Simulation summary

compound; space group; theory; enthalpy of mixing ΔH_mix from the I4/mmm end members Hf2N2O and Zr2N2O [meV per atom]
HfZrN2O; #107; DFT (r2SCAN); 0.816